Q: What does PBEsol+D3 give for tetragonal CaAg₂SnTe₄ in I4̄2m, No. 121 (remark: doubtful)?
A: The direction-averaged hole mass mh (harmonic mean) is 0.254 m_e.

Task: estimate the r²SCAN+rVV10 result for SrCo3O4 in Cmmm (remark: doubtful).
Answer: volume 13.1 Å3/atom

Q: What does PBE0@PBE give for orthorhombic La₂TaNbO₈ in Pnc2, No. 30 (at 12 GPa)?
A: The computed lowest direct bandgap is 7.055 eV.

Task: estimate the PET-OMat-S (machine-learned potential) result for triclinic Ag₄In₄Se₅S₃ in P1, No. 1 (+1% biaxial strain in the (001) plane).
Answer: strain energy 1.106 meV per atom and average in-plane normal stress (+ tensile, − compressive) 0.652 GPa

Task: estimate the SevenNet-l3i5 (machine-learned potential) result for Rh5Cu in P-3m1.
Answer: enthalpy of formation 0.01 eV/atom

Task: estimate the WC result for hexagonal Sc₆PtSe₂ in P6̄2m, No. 189.
Answer: mean density of states in a window of roughly ±0.2 eV centred on EF 1.190 states/eV per atom

Q: What does LDA+SOC give for monoclinic Y₄AsP₂Se in P2/m, No. 10?
A: The mean density of states in a window of roughly ±0.2 eV centred on EF is 0.221 states/eV per atom.

Q: What does HSE06 hybrid DFT give for monoclinic In₈Al₂As₈BiSb in Pm, No. 6?
A: The computed lowest direct bandgap is 0.167 eV.

Q: What does MACE-MPA-0 (machine-learned potential) give for tetragonal La₂IrO₅ in I4/m, No. 87?
A: The volume is 15.3 Å3/atom.

Q: What does HSE06 hybrid DFT give for trigonal La₂Y₃ScSe₉ in P3m1, No. 156?
A: The volume is 27.2 Å3/atom.

Task: estimate the HSE06 hybrid DFT result for chalcopyrite CuBSe₂ in I4̄2d, No. 122.
Answer: enthalpy of formation -0.25 eV/atom

Task: estimate the r2SCAN meta-GGA result for orthorhombic WMoIr₂Ni₄ in Amm2, No. 38.
Answer: Debye temperature from elastic wave velocities 399.7 K

Task: estimate the DFT-LDA result for hexagonal CsSrCO₃F in P6̄m2, No. 187 (-2% biaxial strain in the (11-20) plane).
Answer: electron band mass 0.49 m_e

Task: estimate the PBEsol+D3(BJ) result for tetragonal KGaGeO₄ in I4̄, No. 82 (remark: without LO-TO splitting).
Answer: highest Γ-point phonon frequency 795 cm^-1

Q: What does SevenNet-l3i5 (machine-learned potential) give for orthorhombic Ti₅NbCo₆ in Immm, No. 71 (remark: doubtful: it relaxed to a cell whose proportions differ from the given one's by over 8%)?
A: The bulk modulus B is 171 GPa.

Task: estimate the MS1 result for orthorhombic Pt₅Al₆ in Immm, No. 71 (remark: doubtful: the average over energy may be far from the value at the Fermi level itself, and can even change the other way).
Answer: mean density of states in a window of roughly ±0.4 eV centred on EF 0.307 states/eV per atom